Simulation summary

Q: What does PBEsol+DMFT give for Rh2Zn (Fd-3m)?
A: The largest persistent d-electron local moment in the paramagnet is 0.142 Bohr magnetons, the maximum instantaneous local moment of a d shell is 1.212 Bohr magnetons and the mass enhancement m*/m is 1.230.

Q: What does PBEsol+DMFT give for AuNbTiTa (P4mm)?
A: The largest persistent d-electron local moment in the paramagnet is 0.131 Bohr magnetons, the maximum instantaneous local moment of a d shell is 1.722 Bohr magnetons and the mass enhancement m*/m is 1.089.

Q: What does PBEsol+DMFT give for WMoS2Se2 (P-6m2)?
A: The largest persistent d-electron local moment in the paramagnet is 0.036 Bohr magnetons and the maximum instantaneous local moment of a d shell is 1.747 Bohr magnetons.

Q: What does PBEsol+DMFT give for CrO2 (Fm-3m) (lattice fixed to that of WO2)?
A: The largest persistent d-electron local moment in the paramagnet is 2.168 Bohr magnetons and the maximum instantaneous local moment of a d shell is 2.483 Bohr magnetons.

Task: estimate the PBEsol+DMFT result for hexagonal Mn3Ge (P63/mmc) (-0.75% uniaxial strain along [0001]).
Answer: largest persistent d-electron local moment in the paramagnet 3.055 Bohr magnetons and maximum instantaneous local moment of a d shell 3.349 Bohr magnetons

Task: estimate the PBEsol+DMFT result for Mn2FeAl3 (P4/mmm).
Answer: largest persistent d-electron local moment in the paramagnet 2.127 Bohr magnetons and maximum instantaneous local moment of a d shell 2.669 Bohr magnetons

Q: What does PBEsol+DMFT give for Al2Au2TiZr (C2/m)?
A: The largest persistent d-electron local moment in the paramagnet is 0.545 Bohr magnetons, the maximum instantaneous local moment of a d shell is 1.720 Bohr magnetons and the mass enhancement m*/m is 1.313.

Q: What does PBEsol+DMFT give for AlTi2HfC4 (Pmmm)?
A: The largest persistent d-electron local moment in the paramagnet is 0.037 Bohr magnetons, the maximum instantaneous local moment of a d shell is 1.470 Bohr magnetons and the mass enhancement m*/m is 1.016.

Task: estimate the PBEsol+DMFT result for LaNiZnGa2 (I-4m2).
Answer: largest persistent d-electron local moment in the paramagnet 0.128 Bohr magnetons, maximum instantaneous local moment of a d shell 1.006 Bohr magnetons and mass enhancement m*/m 1.213

Task: estimate the PBEsol+DMFT result for HfCo3 (Pm-3m) (on the lattice of HfIr3).
Answer: largest persistent d-electron local moment in the paramagnet 0.843 Bohr magnetons, maximum instantaneous local moment of a d shell 1.609 Bohr magnetons and mass enhancement m*/m 2.722

Q: What does PBEsol+DMFT give for Fe2LaC2 (Fmmm)?
A: The largest persistent d-electron local moment in the paramagnet is 0.193 Bohr magnetons, the maximum instantaneous local moment of a d shell is 1.711 Bohr magnetons and the mass enhancement m*/m is 1.244.

Q: What does PBEsol+DMFT give for Nb6CN2 (P-31m)?
A: The largest persistent d-electron local moment in the paramagnet is 0.034 Bohr magnetons, the maximum instantaneous local moment of a d shell is 1.681 Bohr magnetons and the mass enhancement m*/m is 1.096.